Calculated properties

formula & space group & method & remark & formation energy per atom [eV atom⁻¹] \\
\hline
Ni2CuIn & I4/mmm & RPA@r2SCAN & - & -0.10 \\
Cd2Si2P3As & C2, monoclinic & vdW-DF3-opt2 & - & -0.18 \\
intermetallic TaFeNiAl & F-43m, cubic & revTPSS & - & -0.38 \\
InAl3Sb4 (indium aluminum antimonide) & I-42m, tetragonal & PBEsol+D3 & doubtful: it includes the strain energy of another functional's geometry & -0.10 \\
TaNbAgCl12 (tantalum niobium silver chloride) & P1, triclinic & r2SCAN+D3(BJ) & - & -1.36 \\
La2Au3Ag & Pmm2 & MACE-MPA-0 (machine-learned potential) & - & -0.71 \\
Hf2ZrTiN4 (hafnium zirconium titanium nitride) & Cmmm, orthorhombic & r2SCAN & - & -1.97 \\
MgFe2O3 (magnesium iron oxide) & C2/m, monoclinic & r2SCAN & not the ground state & -1.78 \\
Ti2Nb2C3 (titanium niobium carbide) & I4/mmm, tetragonal & LAK & doubtful: it includes the strain energy of another functional's geometry & -0.72 \\
intermetallic Ti2IrRh3Sn2 & C222, orthorhombic & HSE06 & - & -0.94 \\
intermetallic VAu & P4/nmm, tetragonal & PET-OMat-S (machine-learned potential) & - & -0.01 \\
intermetallic MgZrNi2 & Fm-3m, cubic & PET-OMat-S (machine-learned potential) & - & -0.35 \\